DFT results

When monoclinic CrTiCl6 in C2/c is calculated with r2SCAN+U+rVV10, the 3d orbital population per Cr atom (occupied states) is 4.5, the mean energy of the filled chromium 3d states measured from the valence band edge is -3.32 eV, the 3d orbital population per Ti atom (occupied states) is 2.4, the mean energy of the filled titanium 3d states measured from the valence band edge is -2.59 eV, the 3p orbital population per Cl atom (occupied states) is 5.4 and the mean energy of the filled chlorine 3p states measured from the valence band edge is -3.31 eV.
When triclinic CuTi3Sn2(PO4)6 in P1 is calculated with HSE06, the calculated band gap is 3.64 eV.
When Rh2Pt2Zn in C2/m is calculated with r2SCAN, the reflectance at a wavelength of 450 nm is 69 %, the reflectance at a wavelength of 550 nm is 72 %, the reflectance at a wavelength of 633 nm is 73 % and the reflectance at a wavelength of 650 nm is 73 %.
When orthorhombic BaSrFe4O8 in Cmc2_1 is calculated with r2SCAN+U, the closest Fe–O contact distance is 1.84 Å, the closest Sr–O contact distance is 2.55 Å and the closest Ba–O contact distance is 2.67 Å.
We ran r2SCAN on orthorhombic Ag2Au3Ge in Cmmm and found that its Bader partial charge averaged over Ag sites is 0.23 e, its Bader partial charge averaged over Au sites is -0.31 e and its Bader partial charge averaged over Ge sites is 0.47 e.
When rhombohedral TlSrTeBr in R3m is calculated with r2SCAN+rVV10, the calculated direct gap Eg^dir is 2.42 eV and the calculated fundamental gap including spin–orbit effects is 2.15 eV.
We ran r2SCAN+rVV10 shifted to the HSE06 gap on orthorhombic CaYAgTe2S in Cmcm and found that its refractive index along the a axis at 589 nm is 3.46, its b-axis refractive index at 589 nm is 3.53 and its refractive index along the c axis at 589 nm is 3.08.
We ran r2SCAN+U on monoclinic Rb2Li2PuO4 in C2/m and found that its calculated band gap is 2.16 eV.
When monoclinic LaAgSn2Te4 in P2/m is calculated with r2SCAN+rVV10, the energy above the ground-state hull is 103 meV/atom, the cohesive energy of the solid is 3.70 eV atom⁻¹, the mass density is 6.49 g/cm³ and the formation energy E_f calculated with spin–orbit coupling (SOC) is -0.644 eV atom⁻¹.
When tetragonal Gd5Mg3 in P4/mmm is calculated with r2SCAN, the formation energy from the elements is -0.07 eV atom⁻¹.
When tetragonal Pd2VAl in P4/mmm is calculated with r2SCAN, the absorptive part ε2 of the interband dielectric function averaged from 800 to 2500 nm is 31.
When Np2AmO6 in P-3m1 is calculated with r2SCAN+U, the Im ε_inter at ħω = 0.5 eV is 6.8, the Im ε_inter at ħω = 0.75 eV is 3.6, the Im ε_inter at ħω = 1 eV is 2.7, the Im ε_inter at ħω = 1.25 eV is 2.1, the Im ε_inter at ħω = 1.5 eV is 1.5 and the Im ε_inter at ħω = 2 eV is 2.8.